First-principles data

At the r2SCAN+rVV10 level, the band of the symmetric Si-H stretch of SiH2 bonded to two Si (one mode per cell) at the reacting site after the step Si2H6(g) → Si2H5* + H* (at the two atoms of one dimer (bare Si and bare Si)) on Si(001)-2×1 with adsorbed H on all spectator sites (cell covering 2.4 square nanometres) (remark: the product may have lower forms) shows a harmonic vibrational wavenumber ν̃ of 2169 cm⁻¹, a Morse-corrected vibrational frequency of 2090 cm⁻¹ and a harmonic frequency with H replaced by D of 1553 cm⁻¹.